SrPdGeO₅ (C2/c)
functional: DFT-r2SCAN
effective mass of holes in the c direction: 0.84 m0
effective hole mass parallel to b: 10 m0
mh* normal to the bc plane: 21 m0

Rb₂NiAuBr₆ (I4/mmm)
functional: r²SCAN+U+rVV10
magnitude of the Ni spin magnetic moment with spin-orbit coupling: 1.47 μ_B
magnitude of the Au spin magnetic moment with spin-orbit coupling: 0.26 μ_B

Ca₃Mg₂Cu₇ (R3̄m)
functional: DFT-r2SCAN
hyperbolic bandwidth: 0.00 eV
average interband contribution to Im(ε) in the 800–2500 nm range: 41

HoGa (Cmcm)
functional: DFT-r2SCAN
free-carrier plasma energy without interband screening: 3.30 eV
smallest principal Drude plasma energy ħω_p: 2.68 eV
lowest plasmon energy: 13.73 eV
percentage of solar radiation absorbed by an opaque slab: 51 %
luminous transmittance of a 10 nm thick film: 33 %
hyperbolic bandwidth: 0.00 eV

Hf₃TaRu₂ (P4/mmm)
functional: DFT-r2SCAN
ε2^inter(3 eV): 16
ε2^inter(5 eV): 13

Ru₂ZrIn (Fm3̄m)
functional: DFT-r2SCAN
DOS(EF): 0.98 per eV per atom

CuFe(PO₄)₂ (P2₁/m)
functional: r²SCAN+U
nearest-neighbour P–O distance: 1.50 angstrom
nearest-neighbour Cu–O distance: 1.80 angstrom
nearest-neighbour Fe–O distance: 1.94 angstrom

C₆H₈N₃O₉PPb (P1̄)
functional: r²SCAN+rVV10
mean Bader atomic volume of lead: 21.9 Å3
mean Bader atomic volume of carbon: 10.6 Å3
mean Bader atomic volume of phosphorus: 3.5 Å3
mean Bader atomic volume of oxygen: 15.6 Å3
mean Bader atomic volume of nitrogen: 8.1 Å3
mean Bader atomic volume of hydrogen: 4.8 Å3

Sc₆Mg₂CO (Fm3̄m)
functional: DFT-r2SCAN
Sc 3d electron count per atom (filled states): 1.9
EF-referenced center of mass of the occupied Sc 3d partial DOS: -1.24 eV
C 2p electron count per atom (filled states): 3.6
EF-referenced center of mass of the occupied C 2p partial DOS: -2.72 eV
O 2p electron count per atom (filled states): 5.0
EF-referenced center of mass of the occupied O 2p partial DOS: -6.19 eV

SmCo₉Si₄ (I4/mcm)
functional: DFT-r2SCAN
zz component of the Si electric-field-gradient tensor in its principal axis system: -1.98 ×10²¹ V/m²
ηQ(Si): 0.62

SrRh₁₂B₆ (R3̄m)
functional: DFT-r2SCAN
bulk modulus B0: 223 GPa

Y3IrI3 (P21/m)
functional: DFT-HSE06
calculated band gap: 0.00 eV

Ag₂ScTi₂S₆ (P3̄1m)
functional: DFT-HSE06
calculated minimum vertical gap between the valence and conduction bands: 0.50 eV

Pr₃Sn (Pm3̄m)
functional: DFT-r2SCAN
real part of the dielectric constant at a wavelength of 633 nm: -9.2
imaginary dielectric function ε2(633 nm): 18

NaTl₃Th₂Te₆ (C2/m)
functional: r²SCAN+rVV10
average QTAIM charge of Na: 0.85 e
average QTAIM charge of Tl: 0.49 e
average QTAIM charge of Th: 2.03 e
average QTAIM charge of Te: -1.06 e

CrB-type ThPt
functional: DFT-r2SCAN
mean Bader atomic volume of thorium: 22.1 Å3
mean Bader atomic volume of platinum: 27.3 Å3